formula	symmetry	case	functional	remark	substitution energy [eV]
cubic Ba2ScZrO6	Fm-3m, cubic	Hf replacing Zr (HfZr), sublattice concentration 1/4	DFT (r2SCAN)	doubtful	-0.3
monoclinic PdNb2S6	C2/m, monoclinic	Cl replacing S (ClS) (site 1 of 3), sublattice concentration 1/18	PET-OMAD-S (machine-learned potential)	doubtful: it includes the strain energy of another functional's geometry	-0.3
HfPt2S3Se3	P3m1	Br substituting for S (site 1 of 3), 1 in 12	HSE06+D3(BJ)	doubtful: it includes the strain energy of another functional's geometry	1.3
rhombohedral NaCa3RuO6	R-3c, rhombohedral	Mn replacing Ru (MnRu), sublattice concentration 1/4	DFT (PBEsol)	not the ground state	-1.9
rhombohedral Nb2Cr3Fe	R-3m, rhombohedral	Ti replacing Nb (TiNb), sublattice concentration 1/8	DFT (r2SCAN)	-	-0.2
cubic BaSrPt	F-43m, cubic	Pd replacing Pt (PdPt), sublattice concentration 1/8	PET-OMat-S (machine-learned potential)	-	0.7
Ta2NbSi3C6	P3m1	N substituting for C (site 6 of 6), 1 in 24	hybrid DFT (HSE06)	-	-1.3
trigonal InSiTe3	P-31m, trigonal	Li replacing In (LiIn), sublattice concentration 1/6	rev-vdW-DF2	doubtful	0.0